hexagonal ScIrGa [P-6m2] | DFT-LDA | formation energy from the elements: -0.80 eV per atom
monoclinic K2CuF2Br2 [C2/m] | PBEsol+U (remark: doubtful) | direction-averaged hole mass mh (harmonic mean): 1.376 mₑ
cubic ZnRh2In [Fm-3m] | HSE06 hybrid DFT | density of electronic states g(E) within roughly 0.2 eV on either side of the Fermi level: 0.260 states/eV per atom
rhombohedral CdAt2 [R-3m], at a pressure of 1 GPa | r2SCAN+D3(BJ) | mean atomic volume: 37.3 Å3/atom
orthorhombic TaVAl [Imma] | r2SCAN meta-GGA | electron-phonon mass enhancement parameter λ: 0.489 | mean free path of electrons at room temperature: 3.591 nm
hexagonal SrPt3Sn2 [P6/mmm] | rSCAN | formation energy from the elements: -0.68 eV per atom
MoSe3 [Pnma] | LDA+U | theoretical bandgap energy: 0.29 eV
trigonal SnGeHfO6 [P312] | DFT (PBEsol) | formation energy from the elements: -2.20 eV per atom
trigonal Cd2Mg2STe3 [P3m1] | r2SCAN meta-GGA | mean atomic volume: 31.7 Å3/atom
tetragonal platinum(II) sulfate [I-4] | DFT (PBEsol) (remark: doubtful) | direction-averaged hole mass mh (harmonic mean): 2.451 mₑ
NaCl-type hafnium carbide | DFT (PBEsol) | mean atomic volume: 12.2 Å3/atom
orthorhombic NbVAu8 [Cmmm] | SCAN+rVV10 | density of electronic states g(E) within roughly 0.2 eV on either side of the Fermi level: 0.398 states/eV per atom | spin polarisation of the electronic states near the Fermi level: -20.39 % | highest spin magnetic moment among all atomic sites: 1.601 μ_B
MnIrCoGe [F-43m] | PBEsol+SOC | net magnetization: 1.24 μB per atom
orthorhombic Zn2HgTe3 [I212121] | PET-OMat-S (machine-learned potential) | formation energy from the elements: -0.24 eV per atom
La2GaCoO6 [R-3], on the lattice of La2InGaO6 | r2SCAN-L (remark: doubtful: the cell isn't fully relaxed) | density of electronic states g(E) within roughly 0.2 eV on either side of the Fermi level: 0.241 states/eV per atom | spin polarisation of the electronic states near the Fermi level: 96.92 % | highest spin magnetic moment among all atomic sites: 1.915 μ_B
rhombohedral BaSbO3 [R-3], (11-20) in-plane biaxial strain of -0.75% | r2SCAN meta-GGA | wavenumber of the lowest-lying optical phonon at the Brillouin zone centre (negative if imaginary): 37.73 cm-1
Pb3Sn3SeS5 [Cm] | rVV10 | formation energy from the elements: -0.57 eV per atom
rhombohedral Hf2SnSe6 [R-3] | HSE06+D3(BJ) | mean atomic volume: 24.3 Å3/atom
cubic Co3AgC [Pm-3m] | PBEsol+DMFT | max. long-lived d moment (PM state): 0.691 μ_B | instantaneous d-shell moment (maximum over sites): 1.540 μ_B | quasiparticle mass renormalization: 2.775
tetragonal SrMg2La [P4/mmm] | BLYP | density of electronic states g(E) within roughly 0.2 eV on either side of the Fermi level: 0.885 states/eV per atom | Drude ħω_p (rms average over x, y and z): 3.076 eV | unscreened plasma energy in the basal plane: 3.389 eV | bare c-axis plasma frequency ωp,c: 2.325 eV | (ρλ)_avg over directions: 20.76 10⁻¹⁶ Ω m² | ρλ perpendicular to the c-axis: 17.45 10⁻¹⁶ Ω m²
Zn2As3Br [C2/c] | DFT (PBEsol) | theoretical bandgap energy: 1.17 eV
L12 trititanium aluminide [Pm-3m] | r2SCAN meta-GGA (remark: without LO-TO splitting) | ω_max(Γ): 300 cm-1
Hg5S3SeTe [Imm2] | HSE06 hybrid DFT | theoretical bandgap energy: 0.00 eV
rhombohedral NaRhF6 [R-3] | DFT (PBEsol) | net magnetization: 0.25 μB per atom
orthorhombic Li3ClI2 [Imm2], (001) in-plane biaxial strain of +0.75% | r2SCAN meta-GGA | strain energy per atom: 0.156 meV per atom | mean in-plane stress (negative in compression): 0.116 GPa
tetragonal Au4Pd3 [I4/mmm], same cell size and shape as Au4Cu3 | r2SCAN meta-GGA | theoretical bandgap energy: 0.00 eV
monoclinic Pd10CdIn [C2/m] | HSE06 hybrid DFT (remark: doubtful) | density of electronic states g(E) within roughly 0.4 eV on either side of the Fermi level: 0.578 states/eV per atom
Mg2Pd2Al [Immm] | TASK | theoretical bandgap energy: 0.00 eV
monoclinic Bi2Te5 [C2/m] | r2SCAN+D3(BJ) | formation energy from the elements: -0.06 eV per atom
tetragonal KAu2P2 [I4/mmm] | BEEF-vdW | density of electronic states g(E) within roughly 0.2 eV on either side of the Fermi level: 0.250 states/eV per atom | C11: 13.00 GPa | C12: 111.3 GPa | C13: 45.68 GPa | C33: 96.12 GPa | C44: 26.66 GPa
Sc4TiO8 [C2/m] | MACE-MPA-0 (machine-learned potential) (remark: without LO-TO splitting) | ω_max(Γ): 678 cm-1
monoclinic Sn5GeSi4C2 [Cm], (001) in-plane biaxial strain of +1% | HSEsol | mean atomic volume: 21.4 Å3/atom